First-principles data

r²SCAN gives a magnesium atom occupying a silicon lattice site in β-Si₃N₄ (P6₃/m) (Cs geometry, charge q = 0) an average distance between the defect Mg atom and 4 neighboring N atoms of 1.945 Å and a net spin magnetic moment of 2 μ_B.